Computed values

Crystal, Space group, Case, Theory, Remark, Result
ordered Mg0.5Hg0.5Se, P-4m2, -, PET-MAD-S 1.6 (machine-learned potential), -, maximum zone-centre phonon frequency ω_max of the modelled cell 280.4 cm⁻¹
ordered Al0.5In0.5NbO4, P2, -, r²SCAN+D3(BJ)-ATM, -, maximum zone-centre phonon frequency ω_max of the modelled cell 827.1 cm⁻¹
SrCu2Al, C2/m, -, r²SCAN, -, maximum zone-centre phonon frequency ω_max of the modelled cell 326.3 cm⁻¹
VFe5, P2/m, -, PET-OMat-S (machine-learned potential), -, maximum zone-centre phonon frequency ω_max of the modelled cell 305.4 cm⁻¹
Ga2BrCl, Amm2, -, rVV10, -, maximum zone-centre phonon frequency ω_max of the modelled cell 292.2 cm⁻¹; mixing energy relative to GaCl and GaBr in the Cmcm structure 2.756 meV atom⁻¹
Cs2KInBrCl3, Pm, -, r²SCAN, -, maximum zone-centre phonon frequency ω_max of the modelled cell 135.9 cm⁻¹; mixing energy relative to Cs2KInBr4 and Cs2KInCl4 in the P2/m structure 3.095 meV atom⁻¹
Ta3Mn3Ir3Al2Tl, Imm2, -, PBEsol, -, maximum zone-centre phonon frequency ω_max of the modelled cell 323.8 cm⁻¹; mixing energy relative to TaMnIrAl and TaMnIrTl in the F-43m structure 5.953 meV atom⁻¹
La2STeH2, P-3m1, -, r²SCAN, -, maximum zone-centre phonon frequency ω_max of the modelled cell 1012 cm⁻¹
Al2CrN3, C2/m, at the lattice parameters of Sc2CrN3, PBEsol, -, maximum zone-centre phonon frequency ω_max of the modelled cell 578.2 cm⁻¹; maximum local spin moment 2.604 Bohr magnetons
Cs2CaICl3, Immm, -, LDA, -, maximum zone-centre phonon frequency ω_max of the modelled cell 296.8 cm⁻¹
ordered K0.5Li1.5O, Pn-3m, -, MACE-MPA-0 (machine-learned potential), -, maximum zone-centre phonon frequency ω_max of the modelled cell 526.3 cm⁻¹
InGeScTe3, C2, -, MACE-MPA-0 (machine-learned potential), doubtful: it relaxed to a cell whose proportions differ from the given one's by over 8%, maximum zone-centre phonon frequency ω_max of the modelled cell 182.5 cm⁻¹
Ti3RuCd2, P4/mmm, -, r²SCAN, doubtful, maximum zone-centre phonon frequency ω_max of the modelled cell 289.4 cm⁻¹
SnSi3, Pmn21, -, GFN1-xTB (tight binding), -, maximum zone-centre phonon frequency ω_max of the modelled cell 477.9 cm⁻¹
BaSrTi2O6, Fm-3m, -, r²SCAN, -, maximum zone-centre phonon frequency ω_max of the modelled cell 792.0 cm⁻¹
Pd3PtGe, Pm, -, MACE-MPA-0 (machine-learned potential), -, maximum zone-centre phonon frequency ω_max of the modelled cell 246.2 cm⁻¹; mixing energy relative to Pd4Ge and Pt4Ge in the Cmmm structure -10.53 meV atom⁻¹
LuAl3O6, R3, -, r²SCAN, -, maximum zone-centre phonon frequency ω_max of the modelled cell 752.0 cm⁻¹
NaLi2TaSSe3, Cm, -, r²SCAN, -, maximum zone-centre phonon frequency ω_max of the modelled cell 442.8 cm⁻¹; mixing energy relative to Li3TaSSe3 and Na3TaSSe3 in the R3m structure -3.231 meV atom⁻¹
ordered Ba0.5Sr0.5ZnIn, Cm, -, PET-OMAD-S (machine-learned potential), -, maximum zone-centre phonon frequency ω_max of the modelled cell 147.0 cm⁻¹; mixing energy relative to BaZnIn and SrZnIn in the C2/m structure 8.569 meV atom⁻¹
CuAu4Sn, C2/m, -, r²SCAN, "doubtful: the cells may differ in a second way, such as a distortion that only some of them made, so their differences needn't come from the stated change", maximum zone-centre phonon frequency ω_max of the modelled cell 157.8 cm⁻¹
Rb2Al2SiGe, Amm2, -, r²SCAN, -, maximum zone-centre phonon frequency ω_max of the modelled cell 431.6 cm⁻¹
Au2CdSiS4, I-42m, -, PBEsol, -, maximum zone-centre phonon frequency ω_max of the modelled cell 471.9 cm⁻¹
ordered In0.5Al0.25Ga0.25P0.75As0.25, Cm, -, PET-OMat-S+D3(BJ) (machine-learned potential), -, maximum zone-centre phonon frequency ω_max of the modelled cell 402.7 cm⁻¹; mixing energy relative to In2Ga2P3As and In2Al2P3As in the Cmm2 structure 0.560 meV atom⁻¹
BaSr2NiS4, C2/c, -, r²SCAN, not the ground state, maximum zone-centre phonon frequency ω_max of the modelled cell 373.0 cm⁻¹; maximum local spin moment 1.304 Bohr magnetons